Calculated properties

Compound  Symmetry  Case  Theory  Remark  Result
CoNbSi  Pnma  (1 0 0) surface, top layer Co, then Si  r2SCAN meta-GGA  -  vacuum work function 4.81 eV
ZnCu2SiSe2S2  C2  V_Se  r²SCAN with HSE06 band edges  -  (+2/0) level relative to the valence band maximum 0.29 eV; (+2/0) level's depth below the conduction band minimum 1.76 eV; (0/−1) level relative to the valence band maximum 1.16 eV; (0/−1) level's depth below the conduction band minimum 0.90 eV; (−1/−2) level relative to the valence band maximum 1.70 eV; (−1/−2) level's depth below the conduction band minimum 0.36 eV
dicobalt arsenide (Co2As)  Amm2  (1 3 1) surface, top layer CoAs0.5 (out of CoAs), then 3 Co  r2SCAN meta-GGA  -  vacuum work function 4.47 eV
ZnIr4Sc3  P4/mmm  (1 0 0) surface, top layer a half layer of Ir, then Sc3Zn  r2SCAN meta-GGA  -  direction-averaged surface stress (tensile positive) 1.1 N/m
Zr5ScN4  C2/m  (2 0 -1) surface, top layer a half layer of Zr, then Zr and 2 N  r2SCAN meta-GGA  -  vacuum work function 3.63 eV
WTi3  P21/m  (0 0 1) surface, top layer Ti, then Ti and TiW  r2SCAN meta-GGA  -  surface energy γ 1.70 J/m^2
PtS2  R-3m  self-trapped hole  r²SCAN+rVV10  no self-trapped carrier was found  stabilisation energy of the self-trapped state 0.00 eV
ScLu3O6  R-3  Zr_Lu, in the growth environment that most promotes this defect  r²SCAN with HSE06 band edges  -  energy of formation for net charge +1 with the electron chemical potential at the VBM -4.32 eV; energy of formation for net charge 0 with the electron chemical potential at the VBM 0.70 eV; energy of formation for net charge -1 with the electron chemical potential at the VBM 6.42 eV; energy of formation for net charge -2 with the electron chemical potential at the VBM 12.27 eV; energy of formation for net charge -3 with the electron chemical potential at the VBM 18.32 eV
rhombohedral yttrium oxyfluoride  -  V_F^{×}, F-rich limit  r2SCAN meta-GGA  -  defect formation energy 6.78 eV
diamond cubic silicon  Fd-3m  S_Si-Pt_Si  HSE06 hybrid DFT  -  metastable (−1/−2) level relative to the valence band maximum 0.80 eV; metastable (−1/−2) level's depth below the conduction band minimum 0.34 eV
C15H10CsNO5  P21  -  r²SCAN+rVV10  -  E_exf (unrelaxed layer) 43.3 meV Å⁻²; interlayer distance in the bulk crystal 10.99 Å; closest interlayer contact distance 2.18 Å
YPS4  I41/acd  Mg on Y's site, site 8a at 0 0.25 0.38, in the growth that favours it most  r²SCAN with HSE06 band edges  -  energy of formation for net charge +1 with the electron chemical potential at the VBM 0.94 eV; energy of formation for net charge 0 with the electron chemical potential at the VBM 1.47 eV; energy of formation for net charge -1 with the electron chemical potential at the VBM 2.25 eV